Calculated properties

At the r²SCAN level, LaMg3Ag2 in P6/mmm shows a G-modulus of 23 GPa and a modulus of elasticity of 60 GPa.
According to r2SCAN+rVV10, Ce5 O16 Zr3 in C222, no. 21 has a bulk modulus of 170 GPa.